Crystal, Space group, Case, Functional, (0/+) level relative to the valence band maximum [eV], (0/+) level's depth below the conduction band minimum [eV]
zinc blende gallium(III) arsenide, "F4̄3m, #216", iron at an interstitial site, r²SCAN with HSE06 band edges, 1.01, 0.34